[hybrid DFT (HSE06)] trigonal Bi2Mg2Sr in #164 (remark: without LO-TO splitting): highest Γ-point phonon frequency = 231 cm-1
[DFT (r2SCAN)] monoclinic Cs2S3Si in #12, -0.75% axial strain in the [010] direction (remark: without LO-TO splitting): highest Γ-point phonon frequency = 583 cm-1